First-principles data

| Crystal | Symmetry | System | Functional | Remark | Result |
|---|---|---|---|---|---|
| Sr(C5Me5)2 adsorbed on bare Cu(111) | - | molecular adsorption, coverage 0.67 nm⁻² | vdW-DF2 | the same calculation in r2SCAN+rVV10 missed its lab check | adsorption energy (negative if bound) -0.87 eV |
| Cu interstitial in a-Si3N4 | - | net charge +1, mean of the cells | r2SCAN | a learned potential made the glass | Bader charge of Cu (at the transition state of migration) 0.56 e; net spin moment (at the transition state of migration) 0 μB; distance from Cu to its nearest atom (at the transition state of migration) 1.88 Å; strain energy of the glass (at the transition state of migration) 1.80 eV |
| thermal AB-cycle ALD of MoSi2 (A = Mo(C6H6)2, B = Si3H8) on Si-terminated tetragonal MoSi2(112) | - | doses: 10 Pa for 2 s then 100 Pa for 10 s, with 5 s purges | a mean-field microkinetic model on rev-vdW-DF2 (worse than guessing on published processes) | this model missed its lab check; the model has no sink for the precursor's carbon, so any that stays limits growth; saturation is unsure, as dense layers rebuild the surface; self-limited growth | net Mo growth per cycle (400 °C) 2.9 atoms/nm²; net Si growth per cycle (400 °C) 5.7 atoms/nm² |
| intralayer Te interstitial in free-standing monolayer 2H-MoTe2 | - | - | rev-vdW-DF2 | such values missed their lab check | transition level above valence band (+2/+1) -0.27 eV; transition level below conduction band (+2/+1) 1.37 eV; transition level relative to the vacuum level (+2/+1) -5.35 eV |
| Al(CH3)ClF(a) → AlClF(a) + CH3(a) at the Al-terminated Al3Ta(110) surface | - | - | r²SCAN+rVV10//rev-vdW-DF2 | the same calculation in rev-vdW-DF2 missed its lab check | activation barrier from the adsorbed reactant 0.93 eV; energy of the transition state relative to the gas-phase reactant -1.33 eV |
| Cu3AsSe4 | I-42m | r2SCAN structure | r²SCAN+SOC | - | product ρλ of resistivity and mean free path (constant mean free path, along a) 49.1 ×10⁻¹⁶ Ω m²; product ρλ of resistivity and mean free path (constant mean free path, along c) 60.7 ×10⁻¹⁶ Ω m²; product ρλ of resistivity and mean free path (constant mean free path, from the conductivity's mean over directions) 52.4 ×10⁻¹⁶ Ω m² |
| decomposition PH3* → PH2* + H* over Si-terminated PtSi(011), indexed with b < a < c | - | - | harmonic transition-state theory on rev-vdW-DF2 | this method missed its lab check on barriers | log10 of the forward rate constant in s⁻¹ (200 °C) 9.7; log10 of the forward rate constant in s⁻¹ (300 °C) 10.2; log10 of the forward rate constant in s⁻¹ (400 °C) 10.6; log10 of the backward rate constant in s⁻¹ (300 °C, per site at unit coverages) 2.0; log10 of the reaction probability per collision from the gas (300 °C) -0.1 |
| amorphous TiO2 surface with an OH density of 4.1 nm⁻² | - | reaction Ru(PhEt)(Et-chd) → Ru(PhEt)* + Et-chd (Ru(PhEt)(Et-chd) = (1-ethyl-1,4-cyclohexadiene)(ethylbenzene)ruthenium), 1.46 nm² periodic slab, gas held at 10 Pa | transition-state theory on rev-vdW-DF2//r²SCAN+rVV10 | this method missed its lab check on sticking probabilities; a higher saddle may lie on the way; a lower path may exist; an upper limit; crowded by its periodic images; its electronic state is in doubt; may be too low, as electrons probably enter the slab's coarsely sampled conduction band; one patch of a glass that a learned potential made | log10 of the net rate per site in s⁻¹, ignoring competing reactions (150 °C) -8.0; log10 of the net rate per site in s⁻¹, ignoring competing reactions (250 °C) -5.8; log10 of the net rate per site in s⁻¹, ignoring competing reactions (350 °C) -4.4; log10 of the net rate per site in s⁻¹, ignoring competing reactions (450 °C) -3.4 |
| antiparallel bilayer of PtSe2 with its upper layer shifted 1/6 of the cell's long diagonal from AbC CbA stacking | - | under a vertical pressure of 8 GPa, sites lettered from the bottom, anions in capitals, AbC AcB is at 1/3 | r²SCAN+rVV10 | not checked against measurements | energy (enthalpy) relative to AbC AcB stacking 330.72 meV per unit cell; interlayer spacing between the facing atomic planes 2.777 Å; electrostatic potential step (vacuum above minus below) 37.8 mV |
| amorphous HfO2 surface with an F coverage of 6.7 nm⁻² | - | reaction Hf(acac)4* → Hf vacancy + Hf(acac)4(g) at a top Hf atom (originally bonded to 5 F and 1 O), 1.19 nm² surface cell | HSE06-D3(BJ)//r²SCAN+rVV10 | not checked against measurements; a state may be metastable; crowded by its periodic images; one patch of a glass that a learned potential made; the surface is metastable, as it has a lower form | desorption energy of the etch product 4.85 eV |
| adsorbed N atom on NH-precovered Mo(110), NH precoverage 7.1 × 10¹⁴ cm⁻² | - | surface cell area 1.12 nm² | r²SCAN+rVV10//rev-vdW-DF2 | the same calculation in rev-vdW-DF2 missed its lab check on clean surfaces; the layer has a lower arrangement that the search missed; the search may have missed a lower arrangement of the layer | formation energy (against NH3(g) and H2(g)) -0.75 eV; change in adsorption energy from the clean surface (positive if weaker) 0.20 eV |
| reaction Mg(OAc)(g) → Mg(g) + OAc(g) | - | - | ωB97M-V//ωB97X-D3(BJ) | not checked against measurements | bond dissociation energy at 0 K 3.46 eV |
| isolated system of one neutral helium atom and one neutral sulfur atom | - | lowest electronic state found, interaction energy divided by the bare nuclear Coulomb repulsion | scalar-relativistic r²SCAN | not checked against measurements | screening function (0.6 Å apart) 0.0831; screening function (0.7 Å apart) 0.0544; screening function (0.8 Å apart) 0.0353; screening function (0.9 Å apart) 0.0230; screening function (1 Å apart) 0.0154; screening function (1.1 Å apart) 0.0109 |
| polar orthorhombic (Pca21) Hf0.5Zr0.5O2 with S on 3.12% of the anion sites | - | stress-free, one Hf16Zr16O62S2 SQS, monodomain, 1 = long axis, 3 = polarization direction with fluorite as the nonpolar reference | LDA | not checked against measurements | piezoelectric constant d33 -3.7 pm/V; piezoelectric constant d31 -0.4 pm/V; piezoelectric constant d32 -2.5 pm/V; piezoelectric constant d15 -1.6 pm/V; piezoelectric constant d24 9.1 pm/V; piezoelectric constant d33,f of a clamped film (along c) -4.77 pm/V |
| amorphous SiO2 with 4.1 OH per nm² | - | reaction O-H* + Ru(tmm)(CO)3 → O-Ru(CO)3(tmm·H)* (Ru(tmm)(CO)3 = tricarbonyl(trimethylenemethane)ruthenium) at a full inhibitor layer of (dimethylamino)trimethylsilane (bound by SiMe3(NMe2) + H* → SiC3H9* + C2H7N; 2.8 per nm²), less one molecule per cell,, 1.45 nm² cell | rev-vdW-DF2//r²SCAN+rVV10 | not checked against measurements; one patch of a glass that a learned potential made; the slab has a lower form | transition-state energy (relative to the separated reactants) 1.16 eV; activation barrier (from the adsorbed state) 1.68 eV; shift of the transition-state energy by the inhibitor (inhibited less uninhibited surface, each at its best site) 0.92 eV; reaction energy (from the separated reactants to the adsorbed products) 0.03 eV |
| GaN | P63mc | S on N's site at the threading edge (a-type) dislocation, Burgers vector 1/3⟨11-20⟩, line along [0001], glide plane (1-100), core structure: 5/7 ring, one defect per 10.4 Å of line | HSE06 on r²SCAN geometries | the same calculation in r2SCAN missed its lab check in Si | binding energy to the dislocation (positive if they attract, Fermi level 1.6 eV above the valence band) 1.70 eV; binding energy to the dislocation (positive if they attract, Fermi level 2.8 eV above the valence band) 1.98 eV |
| Si3N4(10-10) (β phase, clean starting surface, 3.0 replacements nm⁻², each 2 N by 3 O) | - | reaction 2 N(surface) + 3 H2O(g) → 3 O(surface) + 2 NH3(g), 1.32 nm² surface cell | r²SCAN+rVV10 | not checked against measurements; a rebuilt layer, which a real surface needn't reach; this coverage is unstable against its neighbours, or a lower structure was missed | mean reaction energy (from zero up to this coverage) -6.39 eV; mean reaction energy (from 2.3 per nm² up to this coverage) -4.04 eV |
| rutile GeO2 | P42/mnm | B substituting for O | DD-RSH-CAM | the host's gap may be too wide | transition level above valence band (+1/-1) 4.43 eV; transition level below conduction band (+1/-1) 0.80 eV |
| In-Ga-Zn oxide (amorphous, 1:3:2 metal atomic ratio) | - | Ga atom (bonded to 4 O at 1.82 to 1.84 Å), quenched, defect-free, sample ID 5 | HSE06 on r²SCAN geometries | such values missed their lab check; a learned potential made the glass | quadrupole coupling C_Q of ⁷¹Ga 6.4 MHz |
| gaseous La(SH) | - | name: (sulfanyl)lanthanum | PBE0-D3(BJ)//ωB97X-D3(BJ) | not checked against measurements; not a one-electron transition, so may not be a spectrum's first strong band | vertical ionization energy 5.59 eV |
| polar o-ZrO2 co-doped with cation-site Sc (12.5%) and anion-site F (6.25%) | - | stress-free, one Zr28Sc4O60F4 SQS, monodomain, 1 = long axis, 3 = polarization direction with fluorite as the nonpolar reference | r2SCAN | not checked against measurements | piezoelectric constant d33 -1.3 pm/V; piezoelectric constant d31 -3.5 pm/V; piezoelectric constant d32 -2.9 pm/V; piezoelectric constant d15 -4.1 pm/V; piezoelectric constant d24 7.2 pm/V; piezoelectric constant d33,f of a clamped film (along c) -3.17 pm/V |
| clean Ru(0001) surface | - | surface Ru atom (bonded to 9 Ru, and to N and Hf of the adsorbate; 0.1 Å above the adsorbate-free surface's top heavy atom; one of 2 alike) beside the adsorbed product of the step Hf(NMe2)4 → Hf(NMe2)3* + NMe2*, 0.99 nm⁻² coverage | r²SCAN+rVV10 | the product may have lower forms | shortest bond length Ru-Ru 2.63 Å; longest bond length Ru-Ru 2.87 Å; bond length Ru-N (to the adsorbate) 2.24 Å; bond length Ru-Hf (to the adsorbate) 2.85 Å |
| clean W(110) surface | - | MoCl5 adsorbed on a full inhibitor layer of butanethiol (bound by BuSH → C4H9* + S* + ½ H2; 2.7 per nm²), 1.48 nm² supercell | transition-state theory on rev-vdW-DF2//r²SCAN+rVV10 | not checked against measurements; the inhibitors move aside, over an unknown barrier; with estimated vibrations | Arrhenius activation energy of molecular desorption (400 °C) 4.17 eV; log10 of the rate constant of molecular desorption in s⁻¹ (250 °C) -21.6; log10 of the rate constant of molecular desorption in s⁻¹ (400 °C) -12.6; log10 of the rate constant of molecular desorption in s⁻¹ (550 °C) -6.9 |
| the second intermediate in the aqueous cleavage of the Zn-O bond of Zn(OH)(H2O)2-OZn(OH)(H2O)2 (a cluster model of an oxide of In, Ga, Zn or Sn, such as IGZO or ITO) by H2PO4⁻ | - | 3 further explicit waters, etchant at 1 mol/L, a path on which the metal first binds the new group; at this point: with the bond whole and a new group other than water on the metal | B3LYP-D4/C-PCM | - | Zn-O distance (bond to the leaving group) 2.035 Å |